Simulation summary

[Co(H2P2O7)(H2O)4]⁰(aq), octahedral, quartet, ligand bound by 2 phosphoryl O, protonated at phosphoryl O ×2; ligand, in any protonation state: pyrophosphate
functional: ωB97M-V/SMD//B3LYP-D4 with no outer waters
intrinsic atomic orbital charge on Co: 1.42 e
intrinsic atomic orbital charge on the H2P2O7 ligand: -1.67 e
mean intrinsic atomic orbital charge per water ligand: 0.06 e
intrinsic atomic orbital charge on the most positive H: 0.440 e
spin population on Co: 2.80

aqueous [CoF(H2O)5]⁺, octahedral, quartet
functional: ωB97M-V/SMD//B3LYP-D4 with no outer waters
intrinsic atomic orbital charge on Co: 1.44 e
intrinsic atomic orbital charge on the F ligand: -0.84 e
mean intrinsic atomic orbital charge per water ligand: 0.08 e
intrinsic atomic orbital charge on the most positive H: 0.433 e
spin population on Co: 2.80

[Co(C3H4N2)(OH)(H2O)4]+ in water, octahedral, quartet, ligand bound by 1 ring N, protonated at ring N; ligand, in any protonation state: pyrazole
functional: ωB97M-V/SMD//B3LYP-D4 with no outer waters
intrinsic atomic orbital charge on Co: 1.39 e
intrinsic atomic orbital charge on the pyrazole ligand: 0.07 e
mean intrinsic atomic orbital charge per water ligand: 0.08 e
intrinsic atomic orbital charge on the hydroxide ligand: -0.76 e
intrinsic atomic orbital charge on the most positive H: 0.430 e
spin population on Co: 2.77

[Co(C3H3N2)(H2O)5]²⁺ complex in water, octahedral, quintet, ligand bound by 1 ring N; ligand, in any protonation state: imidazole
functional: ωB97M-V/SMD//B3LYP-D4 with no outer waters
remark: a ligand is largely a radical, so the oxidation state is only formal
intrinsic atomic orbital charge on Co: 1.42 e
intrinsic atomic orbital charge on the imidazole ligand: 0.12 e
mean intrinsic atomic orbital charge per water ligand: 0.09 e
intrinsic atomic orbital charge on the most positive H: 0.435 e
spin population on Co: 2.79

[Co(C4H4O4)(H2O)5]⁰(aq), octahedral, quartet, ligand bound by 1 carboxyl O; ligand, in any protonation state: succinate
functional: ωB97M-V/SMD//B3LYP-D4 with no outer waters
intrinsic atomic orbital charge on Co: 1.42 e
intrinsic atomic orbital charge on the succinate ligand: -1.60 e
mean intrinsic atomic orbital charge per water ligand: 0.03 e
intrinsic atomic orbital charge on the most positive H: 0.433 e
spin population on Co: 2.80